DFT results

Compound  Symmetry  expt.  Method  Remark  ΔH$_f$ [eV/atom]
trigonal Mo$_3$SnS$_7$Te  P3m1, No. 156  -  r²SCAN+rVV10  -  -0.69
SrPb2TeSe2  Imm2  -  DFT-r2SCAN  -  -1.15
monoclinic Hf$_2$PtSe$_4$Te$_2$  Cm, No. 8  -  PET-MAD-S 1.6+D3(BJ) (machine-learned potential)  -  -0.97
monoclinic InSb$_3$S$_6$  P2$_1$/m, No. 11  -  r²SCAN+D3(BJ)  doubtful: it includes the strain energy of another functional's geometry  -0.37
hexagonal ScPtSn  P$\bar{6}$2m, No. 189  -  MS2  -  -1.09
cubic MgRuIrGe  F$\bar{4}$3m, No. 216  -  DFT-HSE06  doubtful: it includes the strain energy of another functional's geometry  -0.50
orthorhombic Zr$_3$GaN  Cmcm, No. 63  -  DFT-PBEsol  -  -1.19
monoclinic OsHCl$_6$  C2/m, No. 12  -  rev-vdW-DF2  -  -0.51
orthorhombic CrFePd$_5$Pt  Amm2, No. 38  -  DFT-r2SCAN  -  -0.18
NbPtCu2Ni2  Imm2  -  SevenNet-0 (machine-learned potential)  -  -0.26
KAs  P212121  formation enthalpy = -102.9 kJ/mol (298 K)  r²SCAN+D3(BJ)  -  -0.61
Tl3Ga3Se4Te2  Cm  -  r²SCAN+D4  doubtful: it includes the strain energy of another functional's geometry  -0.39
trigonal In$_3$Al$_2$GaSb$_6$  P31m, No. 157  -  DFT-r2SCAN  -  -0.22
monoclinic Zn$_3$CuSn$_3$SiP$_8$  C2, No. 5  -  DFT-HSE06  doubtful: it includes the strain energy of another functional's geometry  -0.19
Hf3TaS2Se6  P2/m  -  r²SCAN+SOC  doubtful: it includes the strain energy of another functional's geometry  -1.43
rhombohedral Ti$_7$Ni$_6$  R$\bar{3}$m, No. 166  -  DFT-r2SCAN  -  -0.35